DFT results

Formula, Method, Reaction enthalpy at 298 K [kJ/mol]
the gas-phase protolysis SiHCl2I + HI → SiHClI2 + HCl, PBE0-D3(BJ)//ωB97X-D3(BJ), 12.3